F-covered α-cristobalite SiO2(101) (F coverage = 4.9 nm⁻²), N atom (bonded to 2 H and N) of intact adsorbed N2H4, coverage = 0.61/nm2 by r2SCAN+rVV10 => shortest bond length N-H 1.01 Å, longest bond length N-H 1.02 Å, bond length N-N 1.44 Å, height above the adsorbate-free surface's top heavy atom 0.4 Å